{"compound": "InAuLu", "space_group": "P-62m", "method": "r2SCAN", "density of states at the Fermi energy [per eV per atom]": 0.30}
{"compound": "SnSr₂GeSe₄", "space_group": "P2/m", "method": "r²SCAN+rVV10", "E_form [eV per atom]": -1.3}
{"compound": "GdZnGe", "space_group": "P63/mmc", "method": "r2SCAN", "volume scaling exponent of the magnetic moment": 0.02, "incompressibility K [GPa]": 80.4}
{"compound": "IrSrBa₂", "space_group": "Immm", "method": "r²SCAN+rVV10", "volume per atom [Å^3/atom]": 45}
{"compound": "Ir₂Ni₂Co₃", "space_group": "C2/m", "method": "r2SCAN", "N(EF) including spin-orbit coupling [per eV per atom]": 0.93, "cohesive energy with SOC [eV per atom]": 5.07}
{"compound": "Zn₃Sc₄Si", "space_group": "R-3m", "method": "r2SCAN", "net magnetization [Bohr magnetons per atom]": 0.0}
{"compound": "Ga₂Mg₆Ba", "space_group": "P4/mmm", "method": "r2SCAN", "resistivity × MFP, worst axis [×10⁻¹⁶ Ω m²]": 17.0}
{"compound": "Sc3AuO", "space_group": "I4/mcm", "method": "r2SCAN", "absorptive part of the interband relative permittivity at 3 eV": 12, "absorptive part of the interband relative permittivity at 5 eV": 7.7}
{"compound": "Pd₉V₂Zr", "space_group": "R-3m", "method": "r2SCAN", "absolute value of the nuclear quadrupole coupling constant of vanadium [MHz]": 0.160, "highest zero-field quadrupole resonance frequency of the V nuclei [MHz]": 0.034}
{"compound": "Zn₅Ag₃Sr₂", "space_group": "Ibam", "method": "r2SCAN", "Sr 4d partial density of states at the Fermi level per eV per Sr atom": 0.70, "Ag 4d partial density of states at the Fermi level per eV per Ag atom": 0.032, "Zn 3d partial density of states at the Fermi level per eV per Zn atom": 0.005}
{"compound": "IrTm₃", "space_group": "Pnma", "method": "r2SCAN", "single-crystal elastic constant C44 [GPa]": 19.3, "single-crystal elastic constant C55 [GPa]": 37.4, "single-crystal elastic constant C66 [GPa]": 41.5}
{"compound": "In₃AuBa₄", "space_group": "P4/mmm", "method": "r2SCAN", "electron occupation of the 5p subshell per barium atom": 6.0, "centre of gravity of the occupied Ba 5p states with respect to the Fermi energy [eV]": -14.13, "electron occupation of the 5d subshell per gold atom": 9.9, "centre of gravity of the occupied Au 5d states with respect to the Fermi energy [eV]": -4.30, "electron occupation of the 5s subshell per indium atom": 1.7, "centre of gravity of the occupied In 5s states with respect to the Fermi energy [eV]": -5.02}